Computed values

With r2SCAN on r2SCAN+rVV10 geometries, we obtain for a C atom (in a molecule with no bond to the surface; bonded to 3 H and N; one of 6 alike) of intact adsorbed SiH(NMe2)3 on (101) face of alpha-cristobalite SiO2 with 2.4 O-bound trimethylsilyl groups and 2.4 OH groups per square nanometre (coverage 0.61 per nm²) (remark: one of several forms of this termination) a ground-state QTAIM charge of C of 0.31 e, a Bader charge of C with the core hole (hole charge included) of -0.79 e, a change in adsorbate Bader electron population from the ground state to the core-hole state (overestimates electron transfer) of 0.09 and a spread of the C 1s initial-state shifts across like atoms (highest minus lowest) of 0.43 eV.
With r2SCAN-D4/SMD//B3LYP-D4, we obtain for the aqueous H2O2 + HCl oxidation of the Si–H bond of SiH–H on the edge of a Si₁₀ cage (H-capped cluster model of Si(100)) (3 further explicit waters, etchant at 1 mol/L, its parts already together, one-step oxidation) (remark: this method missed its lab check) an activation free energy at 25 °C (largest rise from the reactants or any earlier minimum) of 83.1 kJ/mol and a log10 k (Eyring, per bond, k in s⁻¹, 25 °C, 1 M preassociated etchant) of -1.8.
Calculations on N_O in amorphous Ga-Zn oxide (Ga:Zn = 5:1) (at an O site originally bonded to Ga at 1.84 Å, Ga at 1.86 Å, Ga at 2.01 Å, Fermi level at the conduction band minimum, against ½N2 and ½O2) with HSE06 (relaxed in HSE06) (remark: a learned potential made the glass; not checked against measurements, and a related check on crystals missed; one site in one model; may include the glass's own relaxation; includes a lasting rearrangement of the glass) yield a defect formation energy, q = +1 of 6.53 eV.
Calculations on the gas-phase proton-transfer reaction SnH3Cl + H2 → SnH4 + HCl with CCSD(T)//ωB97X-D3(BJ) yield a 298 K reaction enthalpy of 71.7 kJ/mol.
With ωB97X-D3(BJ), we obtain for PH3 oxidative addition at Rh(Me-amd)(CO)2 forming RhH(Me-amd)(PH2)(CO)2 in the gas phase (Me-amd: N,N'-dimethylacetamidinate) a Hirshfeld charge of Rh in the first reactant of 0.22 e, a r(P-H) for the reacting bond of reactant 2 of 1.42 Å, a second-reactant Mayer bond order for the P–H bond that undergoes reaction of 0.98 and a charge on the phosphorus centre in the second reactant by Hirshfeld partitioning of 0.02 e.
Calculations on the reaction MoH2(Cp)* → MoH2* + (Cp)* on Mo/Si-terminated tetragonal MoSi2(110) with rev-vdW-DF2 (remark: this method puts whole depositions too far uphill) yield a surface reaction energy ΔE, each adsorbate in its own cell of 1.33 eV.
Calculations on the reaction Ru(Me-amd)2(CO)2* + H* → Ru(Me-amd)(CO)2* + HMe-amd* on Ru/Si-terminated CsCl-type RuSi(110) (HMe-amd: N,N'-dimethylacetamidine, Me-amd: N,N'-dimethylacetamidinate) with optB88-vdW//rev-vdW-DF2 (remark: this method puts whole depositions too far uphill) yield a surface reaction energy ΔE, each adsorbate in its own cell of -2.18 eV.
Calculations on the etch step (*Ge)GeH2(OH) + HCl(g) → *GeH + GeH2Cl(OH)(g) (HCl breaking the last Ge-Ge back bond) on H-covered Ge(111) with one adatom bound to each topmost Ge (1.25 nm² cell) with HSE06-D3(BJ)//r2SCAN+rVV10 (remark: its k-points omit Γ, so the gap may be too wide) yield a lowest unoccupied eigenvalue of the reacted slab, referenced to the vacuum level, with no gas-phase products present of -3.05 eV.
With BEEF-vdW on rev-vdW-DF2 geometries, we obtain for an ordered monolayer of the amine C4H11N (R-NH2 → RNH2*, R = butyl) on β-Mo2N, clean (001) surface (remark: not checked against measurements; r2SCAN+rVV10's magnetism here may be an artefact; the uncoated surface has a lower, rebuilt form; a small difference, which magnifies errors) a ΔE per added molecule (3.69 → 5.54 molecules/nm², ΔE < 0 favorable) of -0.5 eV.
With DFT-r2SCAN, we obtain for Sn_Hf-Zr_Hf in m-HfO2 (charge -2) a Bader effective charge of an individual O atom at a distance of 0.7 Å from the defect center of -1.29 e, a Bader charge of one O atom 2.4 Å from the defect center (lower value of the 2 types at that distance) of -1.36 e, a net Bader charge of one oxygen atom located 2.4 Å from the center of the defect, for the higher-valued of 2 kinds of site there of -1.30 e, a Bader effective charge of an individual O atom at a distance of 2.5 Å from the defect center of -1.30 e, a Bader charge of one O atom 2.9 Å from the defect center (lower value of the 2 types at that distance) of -1.36 e and a net Bader charge of one oxygen atom located 2.9 Å from the center of the defect, for the higher-valued of 2 kinds of site there of -1.30 e.
Calculations on the gas-phase proton-transfer reaction W(CH3O)2Br3 + CH3OH → W(CH3O)3Br2 + HBr with PBE0-D3(BJ)//ωB97X-D3(BJ) (remark: the same calculation in ωB97M-V missed its lab check on activation energies; the saddle lies below the separated products; strong spin-orbit coupling is left out) yield a Δ‡H at 298 K (doublet PES, referenced to separated reactants) of -3.0 kJ/mol.
Calculations on polar Pca2₁ ZrO2 with cation-site Y and anion-site H fractions of 3.12% and 1.56% respectively (stress-free, one quasi-random Zr31YO63H cell) with DFT-PBEsol (remark: not checked against measurements) yield a lattice parameter a of 5.259 Å, a unit-cell parameter b of 5.057 Å and a cell parameter c of 5.081 Å.
With dielectric-dependent range-separated hybrid r2SCAN, we obtain for vanadium on Mo's site beside O on Se's site in free-standing monolayer 2H-MoSe2 (remark: such values missed their lab check) an E(0/-) - E_VBM of 1.01 eV, an E_CBM - E(0/-) of 1.43 eV and a defect level ε(0/-1) with respect to the vacuum level of -4.98 eV.
With DD-RSH-CAM, we obtain for the point defect P_As in cubic ordered Ga0.875Al0.125As (space group F-43m, cubic) (an ordered alloy, on the 16e site with 1 Al + 3 Ga neighbours at a mean 2.45 Å) an only stable charge state of 0.00 e.
Calculations on the surface reaction Ir(CH2CHCH2)3(ads) + O(ads) → Ir(CH2CHCH2)2(CH2CCH2)(ads) + OH(ads) on Ir(111) bearing 5.0 preadsorbed O per nm² (1.61 nm² cell) with optB88-vdW//rev-vdW-DF2 (remark: the same calculation in rev-vdW-DF2 missed its lab check on clean surfaces' barriers; the clean surface's cell may differ in width) yield a transition-state destabilisation relative to the clean surface, both energies referenced to the gas (positive = less stable) of 0.06 eV.
Calculations on HfN(100), Hf/N-terminated: cyclo[C(CH2)CHCHCHCH]* → cyclo[C(CH)CHCHCHCH]* + H* with harmonic transition-state theory on r2SCAN+rVV10//rev-vdW-DF2 (remark: the same calculation in rev-vdW-DF2 missed its lab check on barriers) yield a log₁₀ of the forward rate constant kf (s⁻¹) at 200 °C of -5.2, a log₁₀ of the forward rate constant kf (s⁻¹) at 300 °C of -2.1, a log₁₀ of the forward rate constant kf (s⁻¹) at 400 °C of 0.1, a log10 kb (s⁻¹ per site, unit coverages) at 300 °C of 2.9 and a log10 of the fraction of gas-phase collisions with the surface that lead to reaction at 300 °C of 0.0.
With PBEsol at r2SCAN's lattice, we obtain for S_C-H_i in cubic diamond (C) (charge 0, Cs symmetry, local vibrational mode: the 3rd highest of 3, a bend or wag of H across its bond to S) a harmonic vibrational wavenumber of 1771 cm-1.
Calculations on the reaction Ti-O + HCl → Ti-Cl + H-O of one molecule with one Ti-O bond in a-TiO2 (at one 1.92 Å bond picked as typical, with the attacked Ti bonded to 6 O, and the leaving O to 3 Ti at angles of 102° and 160° to the bond) with PBE0-D3(BJ) on r2SCAN+rVV10 geometries (remark: a learned potential made the glass) yield a calculated zone-centre energy gap of the cell prior to the molecule's arrival of 4.96 eV.
Calculations on Ge–O bond cleavage in Ge(SiH3)3-OH (a cluster model of SiGe) by H2O2 in aqueous solution with the reagent's O–O bond left intact (3 further explicit waters, etchant at 1 mol/L, direct path with no adduct) with ωB97M-V/SMD//B3LYP-D4 (remark: this method missed its lab check) yield an activation free energy at 25 °C (largest rise from the reactants or any earlier minimum) of 100.9 kJ/mol, a log10 of the Eyring rate constant per bond (s⁻¹) at 25 °C and 1 M etchant of -4.9 and a per-bond log_10(k_TST/L mol⁻¹ s⁻¹) at 25 °C in the dilute limit of -4.9.
With HSE06 on r2SCAN geometries, we obtain for an O atom (bonded to 2 In and 1 Ga; to 3 In and 1 Ga without the defect; 3.06 Å from the defect) at an O vacancy with one H 2.6 Å away (charge -1; as H on metal; the missing O was bonded to 2 In and 1 Ga; the metals nearest to the vacant site are In at 1.4 Å, In at 1.9 Å, Ga at 2.2 Å, In at 3.4 Å and In at 3.4 Å) in a-In-Ga-O (cation ratio In:Ga = 2:1) (remark: such values missed their lab check; a learned potential made the glass; metals trap two of the electrons, and in HSE06 such forms are almost never as stable as charge +1; the sign means little, as η is near 1) a ¹⁷O quadrupolar coupling constant C_Q of 4.97 MHz.
Calculations on the etch step (*Si)2(*SiH)Si• + Br2(g) → (*Si)2(*SiH)SiBr + Br(g) (the dangling bond taking Br from Br2) on Si(100)(2×1) with two H atoms per dimer (one on each Si) (1.18 nm² cell) with HSE06-D3(BJ)//r2SCAN+rVV10 (remark: not checked against measurements; without the halogen atom's spin-orbit coupling) yield an energy of reaction for infinitely separated reactants and products of -1.51 eV.
Calculations on a single nickel adatom on the (111) surface of TiN with a full monolayer of oxygen where the next nitrogen layer would be with r2SCAN+rVV10 (remark: an idealized termination) yield a distance to the closest O atom at the transition state for the easiest surface hop of 1.96 Å, a height above the topmost atom of the clean surface at the saddle point of the lowest-barrier hop of 1.19 Å, a Bader charge at the saddle point for the most favorable hop of 0.90 e and an abs(μ_spin) on the adatom (Hirshfeld, easiest-hop saddle) of 1.04 Bohr magnetons.
Calculations on the aqueous-phase reaction of HF with SiH(SiH3)2-SiH3 (Si cluster model) that breaks the Si-Si bond (1 further explicit water, etchant at 1 mol/L, associative path) with r2SCAN-D4/SMD//B3LYP-D4 (remark: this method missed its lab check) yield an activation free energy at 25 °C (largest rise from the reactants or any earlier minimum) of 160.4 kJ/mol and a log10 of the Eyring rate constant per bond (s⁻¹) at 25 °C and 1 M etchant of -15.3.
Calculations on H_i close to the Si(001)–Al2O3 boundary (0.0 Å into the amorphous Al2O3 from interface 2, the lower (001) face of Si against Al2O3, bonded to 1 Si at charge +1, bonded to 1 Si at charge -1) with TASK (remark: one site in one model; one charge is only metastable; its rebonding leaves an atom further out short of a bond; the same calculation in HSE06 missed its lab check) yield a thermodynamic charge-state transition energy (0/-1) from the top of the silicon valence band of -0.98 eV.